Calculated properties

1. rhombohedral GeSb2Te4 (space group R3m), sheet, 1L: HSE (remark: doubtful) conduction band minimum below the vacuum level 4.1 eV
2. orthorhombic ordered Zr0.5Ti0.5Si (space group Pmn2_1), hafnium dopant on a zirconium site (Hf(Zr)), ε_biaxial = -3%, strain plane (001) in the ordered-cell basis, Hf doping level 25%: rSCAN DOS near EF (about ±0.4 eV) 0.318 states/eV per atom
3. orthorhombic SrRuO3 (space group Imma), fluorine dopant on an oxygen site (F(O)) (5-fold site), substitution level 1/18: SevenNet-l3i5 (machine-learned potential) substitution energy -1.1 eV
4. AlN, (10-10) film, thickness ≈ 8 Å: HSE06@PBE computed energy band gap 3.8 eV
5. tetragonal SrCa2F6 (space group I4/mmm), neutral missing fluorine atom (v(F)) (10-fold site), 36-atom simulation cell, with respect to the elemental phases: GGA-PBE defect formation energy 6.5 eV
6. monoclinic MoSTe (space group Cm), sheet, 3 ML: HSE06@PBE (remark: doubtful) conduction band minimum below the vacuum level 3.7 eV
7. theta-Al2O3 (001) surface (space group C2/m), 22.0 Å thin film: GGA-PBE surface energy γ 1.4 J m⁻²; vs expt.: Al2O3 (phase not stated): mean surface energy = 0.905 J/m² (polycrystal)
8. orthorhombic ordered Sn0.5Si0.25Ge0.25O2 (space group Immm): GGA-PBEsol average electronic part of the relative permittivity 4.341
9. orthorhombic TiVGeSi3 (space group C222): PET-OMat-S (machine-learned potential) Voigt–Reuss–Hill shear modulus 111.9 GPa, Young's modulus E in the Hill approximation 268.7 GPa
10. beta-Ge3N4 (0001) surface (space group P6_3/m), 7.8 Å thin film: WC ionization energy 6.0 eV
11. rutile CrO2 (space group P42/mnm): vdW-DF-cx magnetic moment 0.7 μB per atom; vs expt.: saturation moment per atom = 0.69 μB (low-temperature saturation value)
12. orthorhombic YAlSi (110) surface (space group Cmcm), 11.1 Å thin film: WC work function Φ 3.7 eV